SevenNet-l3i5 (machine-learned potential) gives Al5P4As (Imm2) a modulus of rigidity (Hill average) of 39.52 GPa, an isotropic Young's modulus in the Voigt–Reuss–Hill (VRH) scheme of 102.4 GPa, a ν (Hill average) of 0.295, a HV (empirical estimate) of 5.967 GPa, a vL (polycrystal) of 7.226 km s⁻¹ and a speed of sound (shear waves, polycrystal) of 3.895 km s⁻¹.
MACE-MPA-0 (machine-learned potential) gives tetragonal MoGeSi (No. 99) a modulus of rigidity (Hill average) of 141.8 GPa, an isotropic Young's modulus in the Voigt–Reuss–Hill (VRH) scheme of 340.9 GPa, a c11 of 383.0 GPa, a c12 of 109.4 GPa, a c13 of 101.4 GPa and a c33 of 332.2 GPa.
DFT-PBE gives trigonal Cu2ScGaO4 (No. 164) a modulus of rigidity (Hill average) of 48.68 GPa, an isotropic Young's modulus in the Voigt–Reuss–Hill (VRH) scheme of 130.7 GPa, a c11 of 198.5 GPa, a c12 of 73.37 GPa and a c13 of 93.43 GPa.
DFT-PBEsol gives trigonal Al4PAsSb2 (No. 156) a modulus of rigidity (Hill average) of 32.51 GPa, an isotropic Young's modulus in the Voigt–Reuss–Hill (VRH) scheme of 83.26 GPa, a c11 of 110.4 GPa, a c12 of 42.45 GPa and a c13 of 33.17 GPa.